When Te at the S position (next to 2 Sn and 1 Ti) in rhombohedral TiSn₃S₈ [#166] (1-in-16 replacement) is calculated with r²SCAN, the energy of substitution is 0.82 eV.
We ran PBE on As substituting for Se in Cd2SeTe [R3m] (1 in 7) and found that its energy of substitution is 1.75 eV.
We ran SevenNet-l3i5 (machine-learned potential) on a substitutional Mg impurity (site 1 of 4) in cubic indium [#217] (1-in-29 replacement) and found that its energy of substitution is 0.11 eV.
We ran PBE on Ge substituting for P in CsH2PO4 [P21/m] (1 in 4) (remark: doubtful) and found that its energy of substitution is 4.30 eV.
We ran PET-MAD-S 1.6 (machine-learned potential) on Te at the Sb position in rhombohedral In₂PSb [#160] (1-in-7 replacement) and found that its energy of substitution is -0.47 eV.
We ran PBE+D2 on Sn at the In position in monoclinic InAl₂P₃ [#8] (1-in-6 replacement) (remark: doubtful: it includes the strain energy of another functional's geometry) and found that its energy of substitution is 0.58 eV.
When I substituting for S in CdZnSSe [P3m1] (1 in 9) is calculated with PBEsol, the energy of substitution is 1.11 eV.
When I at the Te position (site 1 of 3) in trigonal WMoSeTe₃ [#156] (1-in-12 replacement) is calculated with MACE-MPA-0 (machine-learned potential) (remark: doubtful: it includes the strain energy of another functional's geometry), the energy of substitution is 0.73 eV.
When In at the Al position in cubic MoRu₂Al [#225] (1-in-8 replacement) is calculated with r²SCAN (remark: doubtful), the energy of substitution is 1.93 eV.
We ran PET-OMat-S (machine-learned potential) on Te at the Se position (site 1 of 3) in trigonal WMoSSe₃ [#156] (1-in-12 replacement) (remark: doubtful: it includes the strain energy of another functional's geometry) and found that its energy of substitution is 0.66 eV.
When Si substituting for Ga in Li2GaAlO4 [C2/m] (1 in 4) is calculated with PBEsol, the energy of substitution is 0.78 eV.
When Nb at the W position in cubic tungsten trioxide [#204] (1-in-8 replacement) is calculated with PET-MAD-S 1.6 (machine-learned potential), the energy of substitution is -0.02 eV.
We ran PBEsol on V substituting for Sn in SnGe2O6 [C2/c] (1 in 4) and found that its energy of substitution is -1.70 eV.
When P at the Si position in wurtzite silicon carbide (biaxial ε∥ = -0.75% on (0001), doping level 1/18) is calculated with rSCAN (remark: doubtful: it includes the strain energy of another functional's geometry), the energy of substitution is 2.72 eV.
We ran PBE+D3(BJ) on Sb at the Se position (next to 1 Mo and 2 W) in orthorhombic TaWMo₂Se₈ [#25] (1-in-16 replacement) and found that its energy of substitution is 1.88 eV.
We ran r²SCAN on Ge at the Al position in Nb₂AlC MAX phase (1-in-8 replacement) and found that its energy of substitution is 0.22 eV.
We ran optB88-vdW on Cd at the Li position (4-fold site) in monoclinic LiH₂N [#5] (1-in-8 replacement) and found that its energy of substitution is 3.45 eV.
We ran PW91 on Cd at the In position in rhombohedral ScInGa₂O₆ [#146] (1-in-4 replacement) (remark: doubtful: it includes the strain energy of another functional's geometry) and found that its energy of substitution is 2.95 eV.
When Se substituting for S in NiPS [P213] (1 in 8) is calculated with TPSS (remark: doubtful: it includes the strain energy of another functional's geometry), the energy of substitution is 0.29 eV.
When Br at the S position in tetragonal iron indium sulfide [#141] (1-in-16 replacement) is calculated with PBEsol, the energy of substitution is -0.11 eV.
We ran PBEsol on Sn substituting for Ta in TiTaNbC3 [P3m1] (1 in 4) (remark: doubtful: it includes the strain energy of another functional's geometry) and found that its energy of substitution is 5.76 eV.
We ran MACE-MPA-0+D3(BJ) (machine-learned potential) on Cl at the Te position in wurtzite zinc telluride [#186] (1-in-18 replacement) and found that its energy of substitution is -0.75 eV.
We ran PET-MAD-S 1.6 (machine-learned potential) on S at the Se position in trigonal PdTeSe [#156] (1-in-9 replacement) and found that its energy of substitution is 0.15 eV.
We ran rev-vdW-DF2 on Nb substituting for Ta in TaSnSe4 [P-3m1] (1 in 4) and found that its energy of substitution is -0.12 eV.